compound	case	theory	remark	result
gas-phase reaction AlMe2(vinyl) → AlHMe2 + C2H2	-	PBE0-D3(BJ)	not checked against measurements; the saddle lies below the separated products	ΔH‡_298K for a single step 191.9 kJ mol⁻¹; entropy change from reactants to transition state at 298 K and 1 bar, one step -16 J/(mol K)
gas-phase reaction CH3CH2I → C2H4 + HI	-	optB88-vdW//PBE0-D3(BJ)	the same calculation in ωB97M-V missed its lab check on main-group barriers	activation enthalpy ΔH‡ at 298 K, one step 187.4 kJ mol⁻¹
gas-phase reaction MoOF4 + Si(OH)(OSiH3)3 → MoO(OSi(OSiH3)3)F3 + HF	second reactant: a molecular model of a lone silanol; surface modeled: silica	r²SCAN-D4//ωB97X-D3(BJ)	not checked against measurements	ΔH‡(298 K) relative to separated reactants on the singlet surface 1.0 kJ mol⁻¹
the gas-phase abstraction MoCl4 + CH3 → MoCl3 + CH3Cl	-	r²SCAN-D4//ωB97X-D3(BJ)	the same calculation in ωB97M-V missed its lab check on activation energies	ΔH_act at 298 K (quartet PES, separated reactants as zero) 22.3 kJ mol⁻¹
gas-phase reaction GeH3Et → GeH2 + C2H6	-	ωB97M(2)//PBE0-D3(BJ)	the same calculation in ωB97M-V missed its lab check	ΔH‡_298K for a single step 252.9 kJ mol⁻¹
gas-phase reaction B(OiPr)3 → B(OH)(OiPr)2 + propene	-	CCSD(T)//PBE0-D3(BJ)	not checked against measurements	ΔH‡_298K for a single step 266.3 kJ mol⁻¹
gas-phase reaction Sr(OEt)2 → Sr(OH)(OEt) + C2H4	-	ωB97M(2)//PBE0-D3(BJ)	not checked against measurements	ΔH‡_298K for a single step 253.3 kJ mol⁻¹
gas-phase reaction MoO2Cl2 + NH3 → MoO2Cl(NH2) + HCl	-	ωB97M(2)//PBE0-D3(BJ)	not checked against measurements; the barrier from the reactants' complex may be much higher	one-step enthalpic barrier at 298 K, measured from the isolated reactants 72.7 kJ mol⁻¹
gas-phase reaction Zr(vinyl)(OMe)3 → ZrH(OMe)3 + C2H2	-	ωB97M-V//PBE0-D3(BJ)	not checked against measurements	ΔH‡_298K for a single step 189.8 kJ mol⁻¹; one-step activation free energy at 298 K and 1 bar 191 kJ mol⁻¹; one-step activation free energy at 500 K and 1 bar 191 kJ mol⁻¹; one-step activation free energy at 700 K and 1 bar 191 kJ mol⁻¹
gas-phase reaction Co(Me-amd)2 → Co(Me-amd)(CH3) + CH3NCNCH3	Me-amd: N,N'-dimethylacetamidinate	PBE0-D3(BJ)	the same calculation in ωB97M-V missed its lab check on main-group barriers; the saddle lies below the separated products; a ground state's spin is unsure; a bond opens before this saddle, over an unknown barrier	activation enthalpy ΔH‡ at 298 K, one step 231.9 kJ mol⁻¹; Eyring activation entropy at 298 K and 1 bar (single step) 12 J/(mol K)
the gas-phase reaction WOBr4 + SiH4 → W(O)HBr3 + SiH3Br	-	r²SCAN-D4//PBE0-D3(BJ)	not checked against measurements	one-step enthalpic barrier at 298 K, measured from the isolated reactants 75.7 kJ mol⁻¹
gas-phase reaction NiHF → Ni + HF	-	ωB97M(2)//PBE0-D3(BJ)	not checked against measurements	ΔH‡_298K for a single step 179.0 kJ mol⁻¹